Simulation summary

formula; space group; case; method; result
Ge2SbV; P3m1, #156; external pressure of 4 GPa; rev-vdW-DF2; cell volume per atom 21 Å^3/atom
GdSb3Ti; Pbcm, #57; -; PBE+U; magnetic moment 0.0 μB per atom
Ge2O12SiZr3; P2, #3; -; MACE-MPA-0 (machine-learned potential); softest optical mode frequency at q = 0 (negative if unstable) -25.90 cm⁻¹
BiSbSe2Te; -; ultrathin sheet, +1% uniaxial strain along the shortest lattice vector; PBE+D3(BJ); ionization energy 5.6 eV